Simulation summary

Q: What does DFT (r2SCAN) give for CGaSc2Zr in P4/mmm (remark: without LO-TO splitting)?
A: The highest optical phonon frequency at Γ is 584 cm⁻¹.

Q: What does HSE06+D3(BJ) give for Hf2SSe5Sn in P3m1 (+2.4% [11-20] uniaxial strain, lateral dimensions fixed) (remark: without LO-TO splitting)?
A: The highest optical phonon frequency at Γ is 306 cm⁻¹.